YScRuPd (F-43m) by r²SCAN => L* 75, redness (a*) 6, CIE 1976 b* coordinate 6, chroma in the CIE L*a*b* colour space 8
RaNb<sub>5</sub>O<sub>8</sub> (P4/m) by r²SCAN => L* 68, redness (a*) 1, CIE 1976 b* coordinate 3, chroma in the CIE L*a*b* colour space 3
FeCu<sub>5</sub>Ga<sub>2</sub> (P4/mmm) by r²SCAN => L* 84, redness (a*) -2, CIE 1976 b* coordinate 5, chroma in the CIE L*a*b* colour space 6
Ca<sub>6</sub>PdPt<sub>2</sub> (Immm) by r²SCAN => L* 87, redness (a*) -11, CIE 1976 b* coordinate 18, chroma in the CIE L*a*b* colour space 21
Sr2Mg5Zn4 (C2/m) by r²SCAN => L* 87, redness (a*) 0.00, CIE 1976 b* coordinate 4, chroma in the CIE L*a*b* colour space 4
CrFe<sub>2</sub>PtN (P4/mmm) by r²SCAN => L* 80, redness (a*) 0.00, CIE 1976 b* coordinate 6, chroma in the CIE L*a*b* colour space 6
Hf<sub>2</sub>Se<sub>3</sub> (C2/c) by r²SCAN => L* 55, redness (a*) 11, CIE 1976 b* coordinate 1, chroma in the CIE L*a*b* colour space 11
Au4SnSb (F-43m) by r²SCAN => L* 78, redness (a*) 1, CIE 1976 b* coordinate -11, chroma in the CIE L*a*b* colour space 11
KSrF<sub>4</sub> (I4<sub>1</sub>/amd) by r²SCAN => L* 61, redness (a*) -5, CIE 1976 b* coordinate 11, chroma in the CIE L*a*b* colour space 12
NiRhPt (Cmcm) by r²SCAN => L* 88, redness (a*) 0.00, CIE 1976 b* coordinate 2, chroma in the CIE L*a*b* colour space 2
Ta<sub>3</sub>W (Pm-3n) by r²SCAN => L* 81, redness (a*) -2, CIE 1976 b* coordinate 1, chroma in the CIE L*a*b* colour space 3
TiPd<sub>3</sub>In (C2/c) by r²SCAN => L* 78, redness (a*) 2, CIE 1976 b* coordinate 0.00, chroma in the CIE L*a*b* colour space 2